Simulation summary

originally bare NbN(100) in which 10.3 N per nm² were replaced by 3 F apiece (A = 0.78 nm² per surface cell) was studied in r2SCAN+rVV10 (remark: a rebuilt layer, which a real surface needn't reach; the slab may be too thin), where its number of broken back bonds in the cell equals 16.
Within PBEsol ΔSCF on r2SCAN+rVV10 geometries, a C atom (bonded to H, O and 2 C; one of 4 alike) of intact adsorbed Ti(OiPr)4 on bare Mo(110) slab (adsorbed at an areal density of 0.65/nm²) (remark: its lab check passed, but had no case like this) is found to have a core-level C 1s binding energy (from the Fermi level, calibrated to one measured line) of 286.66 eV.
A substitutional germanium impurity neighboring interstitial copper (Ge_Si–Cu_i) in diamond cubic silicon in #227 (spin magnetic moments of 0 and 1 μB in charge states +1 and 0, respectively) was studied in DD-r2SCAN, where its mass-weighted displacement ΔQ between the charge states (+1/0) equals 0.26 amu^½ Å and its largest displacement of an atom between the charge states (+1/0) equals 0.01 Å.
the reaction Ru(C2H5)Cp(CO)2* → Ru(C2H5)(CO)2* + (Cp)* on Ru(10-15) precovered with 11.8 H per nm² (1.69 nm² cell) was studied in rev-vdW-DF2 (remark: this method missed its lab check on clean surfaces' barriers; the barrier may be too high, as the path starts above the reactants' lowest state; DFT didn't follow the whole path), where its activation barrier from the adsorbed reactant equals 1.03 eV and its energy of the transition state relative to the gas-phase reactant equals -1.02 eV.
the reaction Al(MeCp)I2* → AlI2* + (MeCp)* on Al-terminated D023-ZrAl3(110) was studied in harmonic transition-state theory on optB88-vdW//rev-vdW-DF2 (remark: the same calculation in rev-vdW-DF2 missed its lab check on barriers), where its log10 of the forward rate constant in s⁻¹ (200 °C) equals 10.9, its log10 of the forward rate constant in s⁻¹ (300 °C) equals 11.2, its log10 of the forward rate constant in s⁻¹ (400 °C) equals 11.5, its log10 of the backward rate constant in s⁻¹ (300 °C, per site at unit coverages) equals 9.4 and its log10 of the reaction probability per collision from the gas (300 °C) equals 0.0.
Within r²SCAN, SiGe (F-43m) with Se on 6.25% of the Ge sites (1.5×10²¹ cm⁻³) (ordered alloy, periodic array of neutral dopants, at the undoped r2SCAN lattice, no spin-orbit coupling) (remark: not checked against measurements; its carriers are neither clearly free nor bound; the conduction band edge is ill-defined) is found to have a shift on doping of the lowest level into which the conduction band edge splits of -0.341 eV, a spectral weight of the lowest level into which the conduction band edge splits of 64 %, a shift on doping of the second-lowest level into which the conduction band edge splits of 0.257 eV and a spectral weight of the second-lowest level into which the conduction band edge splits of 31 %.
A fluorine-on-oxygen substitution neighboring a titanium-on-hafnium substitution (F_O–Ti_Hf) in ordered Hf0.5Zr0.5O2 in #7 (ordered alloy, lowest-energy configuration for each charge state) was studied in DD-r2SCAN (remark: not checked against measurements), where its relaxation volume (charge -1, Fermi level at the valence band top) equals 2.8 Å³ and its relaxation volume (charge -1, Fermi level at the conduction band bottom) equals 0.6 Å³.
The reaction (O)2AlCl* + H2O → (O)2Al(OH)* + HCl (co-reactant's ligand exchange; following O-H* + AlCl3 → O-AlCl2* + HCl and then O-H* + O-AlCl2* → (O)2AlCl* + HCl; the grafted Al is bonded to two O and one OH of the surface) on a-SiO2 (4.1 OH/nm²) (lateral cell size 1.45 nm²) was studied in r2SCAN+rVV10 (remark: one patch of a glass that a learned potential made), where its zero-point correction to the reaction energy (from the separated reactants to the separated products) equals -0.05 eV.
Within HSE, F on O's site in amorphous Ga-Zn oxide (Ga:Zn = 2:1) (at an O site originally bonded to Ga at 1.83 Å, Ga at 1.94 Å, Zn at 2.09 Å) (remark: a learned potential made the glass; not checked against measurements; one site in one model) is found to have a Fermi level, counted upwards from the conduction band minimum, at which the ion takes two electrons and parts into a neutral O vacancy and a distant ion (charge +1) of 0.11 eV.
Within HSE, Al2O3/Al0.25Ga0.75N(0001) with N_O near the interface (interface 2 between Al0.25Ga0.75N (N face, (000-1)) and amorphous Al2O3, 2.9 Å into the Al2O3, 3 Al nearest neighbours) (remark: one site in one model) is found to have a net spin moment (charge state -1) of 0.00 μB, a length of the N atom's shortest bond, to Al (charge state -1) of 1.725 Å and an intrinsic atomic orbital (IAO) charge of the N atom (charge state -1) of -1.19 e.
Within HSE06 (relaxed in HSE06), interstitial H in amorphous In-Mg oxide (In:Mg = 5:1) (145-atom sample no. 5, Fermi level at the conduction band minimum, against ½H2) (remark: a learned potential made the glass; the activation energy is too high, to judge by measurements on In-Ga-Zn oxides) is found to have a lowest formation energy plus long-range migration barrier (charge +1) of -0.44 eV.
An O atom (bonded to 3 Ga; 2.56 Å from the defect) (the lower in shift of 2 such) at an O vacancy holding one H (charge +1; as H on metal; the missing O was bonded to 3 Ga; nearest metals Ga at 1.7 Å, Ga at 2.1 Å, Ga at 2.3 Å, Ga at 3.3 Å and Ga at 3.3 Å) in amorphous Ga2O3 was studied in r²SCAN (remark: not checked against measurements; a learned potential made the glass; without the cell's charged background, about 0.2 eV higher per unit of positive charge; with the core hole its sign may differ), where its initial-state O 1s binding-energy shift (relative to its element's mean in the defect-free film) equals -0.19 eV and its initial-state O 1s binding-energy shift (relative to the same atom without the defect) equals -0.04 eV.
ZrSSe (S/Zr/Se, bottom to top) atop monolayer ZrSe2, AbC CaB stacking (stacking notation starts at the bottom, capitals mark anions, common in-plane lattice imposed on the layers) was studied in DFT-LDA (remark: not checked against measurements; rough, as the gap is nearly or fully closed), where its energy relative to AbC AbC stacking equals 77.35 meV per unit cell, its interlayer spacing between the facing atomic planes equals 3.367 Å and its electrostatic potential step (vacuum above minus below) equals -103.8 mV.
Within HSE06//r2SCAN+rVV10, the removal of one surface atom as GeO(g) on Cl-passivated Ge(111), one Cl per top Ge, with 2.4 nm⁻² O added by adsorption (A = 1.25 nm² per surface cell) (remark: not checked against measurements; a rebuilt layer, which a real surface needn't reach; an upper bound) is found to have a removal energy (at the easiest site found, with any ligands taken from the surface) of 2.16 eV.
Within HSE, a C vacancy near the interface of SiO2 on 4H-SiC(11-20) (5.3 Å into the 4H-SiC from interface 1, at a site bonded to 4 Si) (remark: one site in one model) is found to have a net spin moment (charge state +2) of 0.00 μB and a shortest distance across the vacancy, Si-Si (charge state +2) of 3.24 Å.
C on O's site next to interstitial Li in monoclinic HfO2 in P21/c (charge +1, on the O site with 4 Hf at 2.14 to 2.25 Å, atom: Li with 5 O at 1.86 to 2.40 Å, 1 C at 2.26 Å and 5 Hf at 2.59 to 2.81 Å, part of the defect) was studied in r²SCAN, where its Bader charge of Li (ground state) equals 0.83 e.
Within LC-ωPBE-D3(BJ)/SMD//B3LYP-D4, aqueous-phase Si–P bond scission in the cluster model SiF3–PH2 of P-doped Si, etchant HF2⁻ (extra explicit waters: 3, etchant: 1 M, mechanism: associative) (remark: this method missed its lab check; rough, as its top isn't a saddle) is found to have a Gibbs energy barrier at 25 °C (largest rise from the reactants or any minimum reached first) of 34.6 kJ/mol and a log10 of the Eyring rate per bond in s⁻¹ (25 °C, 1 mol/L of etchant) of 6.7.
Within HSE06 band edges on the r2SCAN+rVV10 line-up, a ferroelectric Pca2_1 Hf0.5Zr0.5O2(001) film sandwiched between W(110) electrodes under short-circuit conditions (8-cation-plane ordered-alloy film, bcc W electrodes strained to the film's in-plane lattice, abrupt monodomain model, P referenced to cubic fluorite, top electrode's interfacial plane replaced by Mo, polarization directed away from the top interface) (remark: this method missed its lab check) is found to have an electron barrier (interface that the polarization points away from) of 2.05 eV, an electron barrier (interface that the polarization points toward) of 2.46 eV, a hole barrier (interface that the polarization points away from) of 3.72 eV and a hole barrier (interface that the polarization points toward) of 3.31 eV.
Within r²SCAN, interstitial P in TiSi2 in Fddd (most stable site, P takes a site of Si and pushes that atom out, P next to 5 Ti and 9 Si, host Si displaced off the lattice sites, P taken from P2 gas) (remark: not checked against measurements; the lowest interstitial has a host atom off its site, which may take a high barrier to reach; in the undisturbed crystal it would dissolve less, bind to vacancies more strongly and perhaps move faster) is found to have a solution energy (without zero-point energy) of 1.05 eV and a solution energy (with zero-point energy) of 1.08 eV.
an O vacancy near the Al2O3/4H-SiC(0001) interface (0.5 Å into the amorphous Al2O3 from interface 2, the C face, (000-1), of 4H-SiC against Al2O3, total charge +1, reaction: H in the O vacancy → the vacancy + H on a nearby anion) was studied in r2SCAN + harmonic transition-state theory (remark: one path at one site in one model; the reactants have a lower arrangement; only H's modes are counted; no tunnelling; not checked against measurements), where its kinetic isotope effect on the forward rate, hydrogen over deuterium (at 125 °C) equals 3.0 and its kinetic isotope effect on the forward rate, hydrogen over deuterium (at 400 °C) equals 2.1.
MoO2Cl2 on clean tetragonal SrTiO3(001) with an outermost TiO2 layer (molecular adsorption, coverage 0.83 nm⁻²) was studied in r2SCAN+rVV10 (remark: the real surface's reconstruction is left out; at best metastable, as a reacted form is lower in r2SCAN+rVV10), where its net Bader charge on the adsorbate equals -0.26 e and its vacuum level shift on adsorption equals 0.86 eV.
gaseous ScCpBr (name: bromo(cyclopentadienyl)scandium) was studied in ωB97M-V//ωB97X-D3(BJ) (remark: not checked against measurements), where its adiabatic ionization energy equals 6.15 eV.
A Zn atom (bonded to 4 O at 2.03 to 2.06 Å) in non-crystalline In-Zn oxide of metal composition In:Zn = 1:2 (defect-free, melt-quenched sample 7) was studied in HSE06 on r2SCAN geometries (remark: such values missed their lab check; a learned potential made the glass), where its quadrupole coupling C_Q of ⁶⁷Zn equals 31.1 MHz.
Within r2SCAN+rVV10, the reaction Se-Se + CH3OH → Se-OCH3 + H-Se of one molecule with one Se-Se bond in GeSe2 in the amorphous state (at one 2.34 Å bond picked as typical, with the attacked Se bonded to 1 Se and 1 Ge, and the leaving Se to 1 Se and 1 Ge at an angle of 98° to the bond, in the product) (remark: a learned potential made the glass) is found to have a distance from the attacked Se to the leaving Se of 3.05 Å, a distance from the attacked Se to the molecule's O of 1.84 Å, a distance from the molecule's O to the transferred H of 5.70 Å and a distance from the leaving Se to the transferred H of 1.48 Å.